Calculated properties

Crystal	Space group	System	Method	Remark	Result
neutral Be atom interacting with a neutral Lu atom in vacuum	-	head-on approach along the lowest potential curve found, at the stated c.m. energy	scalar-relativistic MP2	not checked against measurements	distance of closest approach r_0 at E = 1 eV 1.968 Å; distance of closest approach r_0 at E = 30 eV 1.057 Å; distance of closest approach r_0 at E = 100 eV 0.791 Å; distance of closest approach r_0 at E = 300 eV 0.571 Å; distance of closest approach r_0 at E = 1000 eV 0.3811 Å; distance of closest approach r_0 at E = 3000 eV 0.2441 Å
Σ3 (111)[1-10] symmetric tilt grain boundary in CsCl-type IrAl	-	T = 0 K, tension ⊥ GB, fixed transverse cell, 32-site bicrystal, min. width 4.2 Å, GB–GB distance 14 Å, E_cut = 450 eV	RPBE	not checked against measurements; usually a few % past an instability	peak normal stress σ_max in an ab initio tensile test 25.2 GPa
neutral C atom interacting with a neutral F atom in vacuum	-	lowest state found, φ defined by V(r) = (Z_1Z_2e²/4πε_0r)φ(r)	scalar-relativistic r²SCAN	not checked against measurements	screening function φ(0.6 Å) 0.0565; screening function φ(0.7 Å) 0.0305; screening function φ(0.8 Å) 0.0139; screening function φ(0.9 Å) 0.00343; screening function φ(1 Å) -0.00298; screening function φ(1.1 Å) -0.00672
monoclinic HfO2	P21/c	Sr on Hf's site, charge -2	r2SCAN meta-GGA	such values missed their lab check, which had only other elements; the frozen core may make Hf's shifts 10 to 20% too large	initial-state ΔBE(Hf 4f) vs. defect-free crystal (single atom at r = 3.3 Å from defect center) -0.60 eV; initial-state Hf 4f core-level binding-energy shift relative to the perfect crystal (single atom 3.4 Å from the defect center, lower value of the 2 inequivalent sites at that distance) -0.53 eV; initial-state Hf 4f core-level binding energy shift relative to the pristine crystal for an atom 3.4 Å from the defect center (higher value of 2 inequivalent site types at that distance) -0.38 eV; initial-state Hf 4f core-level binding-energy shift relative to the perfect crystal (single atom 3.5 Å from the defect center, lower value of the 2 inequivalent sites at that distance) -0.53 eV; initial-state Hf 4f core-level binding energy shift relative to the pristine crystal, averaged over 3 atoms at 3.5 Å from the defect center (higher value of 2 inequivalent site types at that distance) -0.41 eV
InMe3 adsorbed on bare β-Si3N4(0001)	-	coverage 0.67 per nm², reacted: split into In (on N) and 3 × CH3 (on Si), 3 In-C bonds opened	rev-vdW-DF2//r²SCAN+rVV10	not checked against measurements; the surface is metastable, as it has a lower form; other products may be lower	reactive chemisorption energy, gas-phase reference (negative = exothermic) -6.59 eV
interstitial Ru in amorphous Ga₂O₃	-	lowest-energy site per supercell, averaged over supercells	HSE06 on r²SCAN geometries	not checked against measurements; a learned potential made the glass; charge or spin leaves the guest in some cells; an electronic state is unsure; a charge between them is left out, as it didn't stay on the guest	(+1/−1) charge transition level above the VBM 3.71 eV
amorphous 2:1:1 indium-gallium-zinc oxide	-	In atom (bonded to 5 O; 3.67 Å from the defect) at an O vacancy holding two H (charge +2; as one H on metal and a hydroxyl; the missing O was bonded to 2 In and 2 Zn; nearest metals Zn at 1.9 Å, In at 2.2 Å, In at 2.2 Å, Zn at 2.6 Å and Zn at 3.5 Å)	r2SCAN meta-GGA	such values missed their lab check, which had only other elements; a learned potential made the glass	quadrupole coupling constant C_Q of ¹¹⁵In 183 MHz; EFG asymmetry parameter η 0.51
amorphous InGaZnO4 of low density (4.75 g/cm³)	-	O atom (bonded to 1 In, 1 Ga and 1 Zn; 3.39 Å from the defect) at interstitial H (charge -1; as a hydroxyl; nearest metals Ga at 2.3 Å, Zn at 2.5 Å, Ga at 2.7 Å, Ga at 2.8 Å and Zn at 3.0 Å)	r2SCAN meta-GGA	not checked against measurements; a learned potential made the glass; it may ionize in a larger cell; metals trap two of the electrons, and in HSE06 such forms are almost never as stable as charge +1; includes a lasting rearrangement of the glass; without the cell's charged background, about 0.2 eV higher per unit of positive charge; with the core hole its sign may differ	O 1s binding energy shift in the initial-state approximation, relative to the O mean in the pristine film 0.32 eV; initial-state contribution to the O 1s binding energy shift, referenced to the same atom with no defect present -0.20 eV
α-aluminum oxide	-	substitutional Ni on the Al site, ground-state configuration in each charge state	r2SCAN meta-GGA	the supercell may bias an open shell's anisotropy; not checked against measurements	rate of change of formation energy with (001) in-plane biaxial tensile strain at charge 0 -39 meV/%; minimum ∂E_form/∂ε over orientations, uniaxial tension along [100] with lateral relaxation, charge state 0 -34 meV/%; highest slope of formation energy vs. tensile strain among defect orientations, uniaxial stress along [100], charge 0 12 meV/%
wurtzite gallium nitride	P6₃mc	W interstitial, total spin moment of 1 μB in the +3 charge state and 2 μB in the +2 charge state, with a metastable structure in the +3 charge state	HSE06 hybrid DFT	the carrier changes its orbital on the way; from an extrapolated curve; such barriers missed their lab check, and real ones can be far lower	classical thermal barrier for hole capture from the 1D configuration-coordinate model, starting charge state +2 0.17 eV
beta-Ga2O3	C2/m	interstitial C	r²SCAN with HSE06 band edges	a lower state may be missing; such peaks were too low in GaN	peak photon energy emitted if hole capture by the 0 charge state is radiative 1.76 eV
elementary step *AlBr + *H → *Al + *HBr over Mo(110)	-	-	optB88-vdW//rev-vdW-DF2	this method puts whole depositions too far uphill	ΔE_rxn (species adsorbed separately) 2.07 eV
clean TiN(100) versus NH₂/NH-terminated amorphous Si₃N₄ (4.3 and 4.3 nm⁻², respectively)	-	initial uptake of tricarbonyl(2,3-dimethylbutadiene)ruthenium after the inhibitor pyridine (100 Pa; a full layer wherever it stays), at 10 Pa precursor	transition-state theory on r²SCAN+rVV10 (no better than guessing on published processes)	this method missed its lab check on sticking probabilities; first steps on ideal surfaces, not a film's selectivity; one patch of a glass that a learned potential made; the slab has a lower form; this approach missed its lab check on selectivity; uptake on TiN(100) may be too low	log10 of the uptake rate ratio, TiN(100) versus Si₃N₄, 150 °C -54.9; log10 of the uptake rate ratio, TiN(100) versus Si₃N₄, 250 °C -45.0; log10 of the uptake rate ratio, TiN(100) versus Si₃N₄, 350 °C -38.3
polar dissociation of an isolated ReI₃ molecule to ReI₂⁺ and I⁻ by electron impact	-	-	ωB97M-V//ωB97X-D3(BJ)	not checked against measurements	thermochemical threshold at 0 K 7.59 eV
fluorine-terminated m-ZrO₂(1̄11) with a F surface density of 18.0 nm⁻²	-	reaction Zr* + 4 F* + 4 CH3OH(g) → Zr vacancy + Zr(OCH3)4(g) + 4 HF(g) at a top Zr atom (originally bonded to already come out onto the surface, 6.4 Å from its site, and has 6 F), 1.33 nm² supercell with the surface rebuilt	rev-vdW-DF2//r²SCAN+rVV10	r2SCAN+rVV10 missed its lab check on which materials etch; the surface has many rebuilt forms, and lower ones may exist; the surface is metastable, as it has a lower form	overall ΔE per removed atom 3.82 eV
Cl-terminated Ge(001)-(2×1) except at the reaction site	-	reaction GaCl3(g) → GaCl2* + Cl* (dissociative adsorption) at the two atoms of one dimer (bare Ge and bare Ge), 2.56 nm² supercell	r²SCAN+rVV10	the saddle covers only a later part of the step	zero point energy correction to the activation barrier from the path's start 0.00 eV; zero-point correction to E_TS, with the separated reactants as the zero of energy 0.03 eV
amorphous 1:3:2 indium-gallium-zinc oxide	-	O atom (bonded to 3 Ga; to 1 In and 2 Ga without the defect; 3.34 Å from the defect) at an O vacancy (charge 0; the missing O was bonded to 3 In and 1 Ga; nearest metals Ga at 1.7 Å, In at 2.2 Å, In at 2.5 Å, In at 2.6 Å and Zn at 3.1 Å)	LAK on r²SCAN geometries	such values missed their lab check; a learned potential made the glass	¹⁷O QCC (C_Q) -3.09 MHz
amorphous In-Ga-Zn oxide (In:Ga:Zn = 3:2:1)	-	O atom (bonded to 2 In, 1 Ga and 1 Zn; 2.73 Å from the defect) at interstitial H (charge -1; as H on metal; nearest metals In at 1.7 Å, Zn at 2.8 Å, In at 3.1 Å, Ga at 3.2 Å and Ga at 3.2 Å)	HSE06 on r²SCAN geometries	such values missed their lab check; a learned potential made the glass; usually not the lowest form at this charge	¹⁷O QCC (C_Q) -3.45 MHz
bare W(110)	-	reaction WCl5 → WCl4* + Cl* at a full inhibitor layer of acetylacetone (enol) (bound by Hacac → C5H7O2* + ½ H2; 2.7 per nm²), 1.48 nm² cell, gas at 10 Pa	transition-state theory on optB88-vdW//r²SCAN+rVV10	not checked against measurements; from a constrained structure, not a true saddle; the adsorbed precursor is ionized, so this holds only at about one per cell; the top may be a constrained point on the way into the layer; with estimated vibrations	log10 of the rate constant from the adsorbed state in s⁻¹ at 400 °C 1.7
reaction [Ti(OH)₄(H₂O)₂] + C₅H₂F₆O₂ ⇌ [Ti(C₅HF₆O₂)(OH)₃(H₂O)] + 2 H₂O in aqueous solution	-	ligand, in any protonation state: hexafluoroacetylacetonate	ωB97M-V/C-PCM//B3LYP-D4 with no outer waters	not checked against measurements, and ωB97M-V/SMD's mean absolute error on binding constants is 8.1 log units	log K at 25 °C 11.3
alpha-quartz silica	P3₂21	Ir interstitial, μ_tot(q = 0) = 1 μB, μ_tot(q = -1) = 0 μB	r2SCAN meta-GGA	such energies were too low in their lab check	photon energy of vertical emission on electron capture at charge 0, if radiative 0.98 eV; E_abs for electron photoemission to the conduction band from q = -1 (vertical) 3.54 eV; vertical optical emission energy, defect to valence band, charge -1 before capture 3.07 eV; vertical hole photoionization energy of the defect in charge state 0 5.62 eV
otherwise clean Si(001)-2×1, with its top layer of Ge	-	reaction SiH2CH3* → SiH2* + CH3* (decomposition of an adsorbed fragment; the group's CH3 moves to a surface Ge atom that is two bonds from its site, and its Si atom bonds to a surface Ge atom that is two bonds from its site) at the two atoms of one dimer (Ge-SiH2CH3 and Ge-H), 2.36 nm² cell	r²SCAN+rVV10	this method missed its lab check on barriers; a state with two lone dangling bonds may have a lower, spin-polarized form; a structure isn't fully relaxed	activation energy E_a 1.65 eV; backward reaction barrier 1.53 eV
sinoite (disilicon dinitride oxide)	-	H interstitial, charge -1, C1 symmetry, local vibrational mode: the highest of 2, mainly a stretch of Si-H	r2SCAN meta-GGA	-	proportion of the vibrational mode's kinetic energy localised on the hydrogen of the defect 0.97; kinetic energy fraction of the mode localized on a Si neighbor at 1.52 Å from the defect H 0.02
Ru(cyclo[CCHCHCHCH])Cp adsorbed on Ru(10-11)	-	-	RPBE//rev-vdW-DF2	the same calculation in rev-vdW-DF2 missed its lab check	formation energy relative to Ru(s), CH₄(g) and H₂(g) 11.57 eV
vapor-phase abstraction reaction of SiH(CH₃)₃ with hydrogen atoms producing SiH(CH₂)(CH₃)₂ and H₂	-	-	ωB97M-V//ωB97X-D3(BJ)	-	reaction enthalpy ΔH_r (298 K) -7.0 kJ/mol; reaction free energy ΔG at 100 °C and 1 bar -19.7 kJ/mol; reaction free energy ΔG at 200 °C and 1 bar -23.1 kJ/mol; reaction free energy ΔG at 300 °C and 1 bar -26.5 kJ/mol; reaction free energy ΔG at 400 °C and 1 bar -30.0 kJ/mol
substitutional hydrogen on an oxygen site, H_O, in amorphous indium gallium zinc oxide (In:Ga:Zn = 5:1:6)	-	Zn–H–Zn bridge in charge state 0, bonds of 1.60 and 1.69 Å, min. H···O separation 2.27 Å	r2SCAN meta-GGA	a learned potential made the glass	Q_B(H) -0.43 e
SiMe3(OMe) adsorbed on bare Cu(111)	-	molecularly adsorbed at 1.14 per nm²	RPA@PBEsol//r²SCAN+rVV10	not checked against measurements	electronic adsorption energy ΔE_ads, exothermic negative -0.29 eV
Mn adatom on free-standing O-doped 1H-MoSe₂ monolayer (one upper-face Se replaced by O)	-	-	HSE06+rVV10 on r²SCAN+rVV10 geometries	not checked against measurements; assumes that the spin changes freely	top-to-bottom penetration barrier (E_b) from the as-landed adsorbed state 2.93 eV; bottom-to-top penetration barrier (E_b) from the as-landed adsorbed state 2.30 eV
elementary step SiBr₃I* + * → SiBr₂I* + Br* on TaSi₂(101̄2) with Si termination	-	-	rev-vdW-DF2	not checked against measurements	ΔE_rxn (species adsorbed separately) -1.55 eV
Ru₂Si	Pnma	Cl interstitial	r²SCAN + defect scattering theory	not checked against measurements; a host atom left its site as it relaxed	average residual resistivity per at.% over crystal directions, dilute limit 53.3 μΩ cm per at.%; residual resistivity increase per at.% of defects along [100], dilute limit 74.5 μΩ cm per at.%; dρ_0,b/dc (c → 0) 27.6 μΩ cm per at.%; c-axis residual resistivity per atomic percent in the dilute limit 57.7 μΩ cm per at.%
B-tantala	-	Cr interstitial	r2SCAN meta-GGA	-	net atomic charge of Cr from Bader analysis, defect charge state +6 2.27 e; net atomic charge of Cr from Bader analysis, defect charge state +5 2.19 e; net atomic charge of Cr from Bader analysis, defect charge state +4 2.06 e; net atomic charge of Cr from Bader analysis, defect charge state +3 1.85 e; net atomic charge of Cr from Bader analysis, defect charge state +2 1.68 e; net atomic charge of Cr from Bader analysis, defect charge state +1 1.50 e
aqueous [Ni(C8H4O4)(H2O)5]	-	octahedral, triplet, ligand bound by 1 carboxyl O; ligand, in any protonation state: phthalate	ωB97M-V/SMD//B3LYP-D4 with no outer waters	-	IAO charge on Ni 1.39 e; intrinsic atomic orbital charge on the phthalate ligand -1.61 e; mean IAO partial charge on the H₂O ligands 0.04 e; maximum hydrogen IAO charge 0.434 e; net spin population (α − β) on Ni 1.78